At the r2SCAN+rVV10 on rescaled r2SCAN geometries level, I bound to the Si vacancy in iridium monosilicide (IrSi) (No. 62) (remark: not checked against measurements; the lowest interstitial has a host atom off its site, which may take a high barrier to reach; the small cell strains the interstitial, raising its energy) shows a common logarithm of the vacancy content per matrix atom that puts half of the I in I–vacancy complexes at 100 °C of -72.9, a common logarithm of the vacancy content per matrix atom that puts half of the I in I–vacancy complexes at 400 °C of -40.3 and a common logarithm of the vacancy content per matrix atom that puts half of the I in I–vacancy complexes at 800 °C of -25.1.
According to r2SCAN, I trapped at a vacancy of Ta in TaN (P-6m2) (remark: not checked against measurements; the small cell strains the interstitial, raising its energy) has a common logarithm of the vacancy content per matrix atom that puts half of the I in I–vacancy complexes at 100 °C of -141.5, a common logarithm of the vacancy content per matrix atom that puts half of the I in I–vacancy complexes at 400 °C of -78.5 and a common logarithm of the vacancy content per matrix atom that puts half of the I in I–vacancy complexes at 800 °C of -49.4.